Computed values

DFT (r2SCAN) predicts that orthorhombic BaS<sub>3</sub> (barium trisulfide) (Aea2, #41) (+2.4% strain along the [010] axis, no transverse cell relaxation) has a lowest zone-centre optic mode frequency (negative when imaginary) of 44.60 cm⁻¹, a mean electronic dielectric constant ε<sub>∞</sub> of 4.431 and a n<sub>∞</sub> (orientational average) of 2.105.
rVV10 gives Hf3Se4Te2 (C2/m) (-1.5% biaxial strain in the (100) plane) a lowest zone-centre optic mode frequency (negative when imaginary) of 48.26 cm⁻¹.
DFT (PBEsol) predicts that Ca3N2 (P-3m1) (-1.2% biaxial strain in the (10-10) plane) has a lowest zone-centre optic mode frequency (negative when imaginary) of 116.5 cm⁻¹.
PET-OMat-S (machine-learned potential) gives tetragonal NbBiO<sub>5</sub> (P4/n, #85) a lowest zone-centre optic mode frequency (negative when imaginary) of 40.75 cm⁻¹.
SevenNet-l3i5 (machine-learned potential) predicts that monoclinic ordered CdSnS<sub>1.5</sub>Se<sub>0.5</sub> (Cm, #8) has a lowest zone-centre optic mode frequency (negative when imaginary) of -27.38 cm⁻¹.
hybrid DFT (HSE06) predicts that TaPdS2 (P-6m2) has a lowest zone-centre optic mode frequency (negative when imaginary) of 85.00 cm⁻¹.
N12 gives trigonal RbHgAlF<sub>6</sub> (P312, #149) (lattice fixed to that of RbHgGaF<sub>6</sub>) a lowest zone-centre optic mode frequency (negative when imaginary) of 63.08 cm⁻¹.
hybrid DFT (HSE06) gives hexagonal TaB<sub>2</sub> (tantalum diboride) (P6<sub>3</sub>/mmc, #194) a lowest zone-centre optic mode frequency (negative when imaginary) of 95.11 cm⁻¹.